SnSi$_7$C$_8$ (Pm), shear strain of +4.5% between the [010] and [100] directions by LDA => hole eff. mass (directional harmonic avg.) 0.708 m₀
Cu4ClI3 (Cm), +3.6% shear strain between [001] and [010] by GFN1-xTB (tight binding) => hole eff. mass (directional harmonic avg.) 1.258 m₀, E$_{strain}$ 1.761 meV per atom, shear stress τ 0.569 GPa
fluorite-type BaCl$_2$, uniaxially strained by +1% along [001] by GGA-PBEsol => hole eff. mass (directional harmonic avg.) 1.121 m₀, E$_{strain}$ 0.336 meV per atom, uniaxial normal stress (compression negative) 0.438 GPa
orthorhombic perovskite BaTiO$_3$, uniaxially strained by +1.5% along [100] by LDA => hole eff. mass (directional harmonic avg.) 1.235 m₀
HgZn$_5$S$_6$ (Pm) by LDA => hole eff. mass (directional harmonic avg.) 0.384 m₀
Cu$_2$GaAlO$_4$ (P-3m1), under biaxial strain of -3% in the (0001) plane by WC (remark: doubtful) => hole eff. mass (directional harmonic avg.) 1.813 m₀
SnSiO$_4$ (P2$_1$) by GGA-PBEsol => hole eff. mass (directional harmonic avg.) 4.629 m₀
NaLaZr$_2$O$_6$ (P4/mmm), 16 GPa by r²SCAN (remark: doubtful) => hole eff. mass (directional harmonic avg.) 1.389 m₀
ZrTi$_3$O$_8$ (Immm), +2% biaxial strain in (001), no Poisson relaxation by GGA-PBE => hole eff. mass (directional harmonic avg.) 2.314 m₀
SnO, sheet, +4% uniaxial strain in its plane, at right angles to a shortest lattice vector by rSCAN (remark: doubtful: it relaxed to a cell whose proportions differ from the given one's by over 8%) => hole eff. mass (directional harmonic avg.) 1.079 m₀, E$_{strain}$ -0.232 meV per atom, uniaxial stress as force per unit width (positive for tension) 0.046 N/m
Zr$_2$TiGeO$_8$ (Cm) by GGA-PBEsol (remark: doubtful) => hole eff. mass (directional harmonic avg.) 4.375 m₀
Cs$_2$Pb$_2$Br$_3$I$_3$ (Pmmm) by r²SCAN => hole eff. mass (directional harmonic avg.) 0.160 m₀